DFT results

Within optB88-vdW on rev-vdW-DF2 geometries, an ordered monolayer of the sulfonic acid C8H18O3S (R-SO3H → RSO3* + ½ H2, R = octyl) on bare W(110) (4.04 molecules per nm², 2 per cell) (remark: not checked against measurements) is found to have a reaction energy per molecule relative to the uncoated surface and gas-phase molecules (negative = favorable) of -3.36 eV.
An ordered monolayer of the thiol C12H26S (R-SH → RS* + H*, R = dodecyl, H* on a surface anion) on bare wurtzite ZnO(10-10) (grafting density 2.98 molecules/nm², 1 per simulation cell) was studied in rev-vdW-DF2 (remark: not checked against measurements), where its reaction energy per molecule relative to the uncoated surface and gas-phase molecules (negative = favorable) equals -2.82 eV and its SAM formation energy per area vs the unfunctionalized surface and gas-phase precursor (favorable when negative) equals -8.4 eV/nm².